Calculated properties

Within DFT (PBEsol), the band of the Si-O stretch of O bonded to Hf and Si (mixed with the Hf-O stretch of O bonded to Hf and Si; one mode per cell) at the reacting site before the step O-Hf(OMe)3* + H2S → O-Hf(OMe)2(SH)* + MeOH (earlier: Hf(OMe)4 monomer binds at O-H and loses OMe as MeOH) on SiO2(101) (α-cristobalite, 4.9 single silanols/nm²) (A_cell = 1.6 nm²) is found to have an average length of the bonds undergoing the stretching vibration of 1.614 angstrom.

Within LAK on r²SCAN geometries, a Ga atom (bonded to 5 O; 3.60 Å from the defect) at an O vacancy (charge 0; the missing O was bonded to 3 Ga; nearest metals Ga at 1.5 Å, Ga at 1.9 Å, Ga at 2.2 Å, Ga at 3.1 Å and Zn at 3.4 Å) in amorphous Ga-Zn oxide (Ga:Zn = 2:1) (remark: such values missed their lab check; a learned potential made the glass; includes a lasting rearrangement of the glass; the sign means little, as η is near 1) is found to have a quadrupole interaction constant C_Q of the ⁷¹Ga nucleus of 13.2 MHz.

HCOOH* → CHOH* + O* on EtCp-precovered Ir(111) (1.9 EtCp/nm²) (lateral cell area: 1.61 nm²) was studied in harmonic transition-state theory on optB88-vdW//rev-vdW-DF2 (remark: the same calculation in rev-vdW-DF2 missed its lab check on clean surfaces' barriers; any barrier to entering the layer is left out), where its log10 of the reactive sticking coefficient at 300 °C, neglecting site blocking by the layer equals -6.3.

Within HSE06 hybrid DFT, a defect pair of H in an interstitial position and Nb on the Hf site (H_i–Nb_Hf) in baddeleyite-type HfO2 (charge -1, spin 1/2, about C1 symmetry, nucleus: O with 3 Hf at 2.08 to 2.22 Å, 1 H at 2.14 Å and 1 Nb at 2.18 Å, 2.18 Å from the atom with the most spin) is found to have a ¹⁷O hyperfine coupling (Axx + Ayy + Azz)/3 of 3.90 MHz, an A_dip(¹⁷O) (A∥ = A_iso + 2A_dip) of -2.99 MHz, a ¹⁷O quadrupolar coupling constant CQ of -1.42 MHz, a quadrupole asymmetry parameter of 0.62, a net spin within the atom's Voronoi cell of 0.025 electrons and a site-projected net spin of p character (PAW sphere) of 0.004 electrons.

polar orthorhombic (Pca21) HfO2 with Be on 3.12% of the cation sites and compensating vacancies on 1.56% of the O sites ((001) film at 0% biaxial strain, one quasi-random Hf31BeO63 cell, lowest unconstrained path found for polarization reversal in 32 formula units) was studied in HSE06 on r²SCAN+rVV10 geometries (remark: not checked against measurements), where its ferroelectric switching energy barrier equals 53.0 meV per formula unit.

Within r²SCAN+rVV10, a bilayer of SnSSe (S-Sn-Se from the bottom) on GaSe in AbbA BaC stacking (sites lettered from the bottom, anions in capitals, strained to a common lattice) (remark: not checked against measurements) is found to have a valence band edge vs. the vacuum level above the top surface (at 0.21 of the way along Γ→K) of -5.770 eV, a fraction of the VBM state localized on layer 1 from the bottom of 92 %, a fraction of the VBM state localized on layer 2 from the bottom of 8 %, a CB edge position (M point) vs. top vacuum level of -5.119 eV, a layer-projected weight of the conduction band minimum (CBM) on layer 1 from the bottom of 2 % and a layer-projected weight of the conduction band minimum (CBM) on layer 2 from the bottom of 98 %.

Within transition-state theory on rev-vdW-DF2//r²SCAN+rVV10, the etch step Br2(g) → Br (on 1 O) + Br (on 1 Ti) (Br2 breaking its Br-Br bond) on tetragonal SrTiO3(001) exposing a bare TiO2 surface plane (A = 1.21 nm² per surface cell) (remark: not checked against measurements; a lower path may exist) is found to have a log10 r (r in s⁻¹ per free site) from the gas phase at 1 Torr, 600 °C of 3.7, a log10 of the first-order rate constant in s⁻¹ for reaction of the adsorbed reactant at 25 °C of 7.4, a log10 of the first-order rate constant in s⁻¹ for reaction of the adsorbed reactant at 250 °C of 9.4 and a log10 of the first-order rate constant in s⁻¹ for reaction of the adsorbed reactant at 600 °C of 10.5.

Within PBEsol on HSE06 geometries, W on Ga's site with added H (charge +4; 2.5 Å into the amorphous InGa3Zn2O8 from the interface; nearest its centre are O at 1.2 Å, H at 1.4 Å and W at 1.4 Å) in a stack of a-Al2O3 on a-InGa3Zn2O8 (remark: atoms' shifts narrowly missed their lab check; one small model of the interface; includes a wider rearrangement of the stack; an unsure alignment; a lower structure may be missing) is found to have a defect-induced ΔEB(Zn 2p) (initial state, one atom 3.7 Å from the defect center, higher of 2 distinct values there) of 0.79 eV, a Ga 2p ΔBE due to the defect (initial state, single atom, r = 4.0 Å from the defect centre) of 0.86 eV, an O 1s ΔBE due to the defect (initial state, single atom, r = 4.3 Å from the defect centre) of -0.40 eV, a Ga 2p ΔBE due to the defect (initial state, single atom, r = 4.4 Å from the defect centre) of 0.48 eV and an O 1s ΔBE due to the defect (initial state, single atom, r = 4.5 Å from the defect centre) of 0.64 eV.

The reaction B-C + CH3OH → B-OCH3 + H-C of one molecule with one B-C bond in SiBCN (amorphous, 8 at% H, model formula Si28B24N54C8H10) (single typical site: bond length 1.55 Å, B under attack with 2 N and 1 C neighbors, departing C with 2 B and 2 Si neighbors at 99°, 111° and 118° to the bond) was studied in rev-vdW-DF2 on r²SCAN+rVV10 geometries (remark: the same calculation in r2SCAN+rVV10 missed its lab check on reaction energies; the glass is a bond-switching model; this glass's gap and easiest reactions may be those of defects), where its overall reaction energy from the free gas molecule and guest-free glass to the product (negative if downhill) equals -0.01 eV.

Within r²SCAN on HSE06 geometries, Cu on Y's site in cubic Y2O3 (Ia-3) (charge -1, spin 1/2, on the Y site with 6 O at a mean 2.28 Å, about C1 symmetry, nucleus: Y with 6 O at 2.24 to 2.37 Å, 3.33 Å from the atom with the most spin) is found to have a net spin within the atom's Voronoi cell of -0.001 electrons.

Within r2SCAN meta-GGA, a free-standing 0.63 nm diameter [100] nanowire of Ta2Si (I4/mcm, no. 140) (12 atoms per unit cell, composition Ta8Si4) (remark: magnetic here, unlike the bulk, perhaps spuriously) is found to have a density of states at the Fermi level of 0.350 states/(eV atom).

Within rev-vdW-DF2, the surface reaction CH3CH2I* → CH2CH2I* + H* on the (111) face of rhodium at an initial methylcyclopentadienyl (MeCp) coverage of 1.9 nm⁻² (lateral cell area: 1.57 nm²) (remark: this method missed its lab check on clean surfaces' barriers; any barrier to entering the layer is left out; only an estimate, as no saddle converged; a reactant or product has no intact minimum; further bonds break past the saddle) is found to have an Ea,app (from the gas-phase reactant) of -0.20 eV.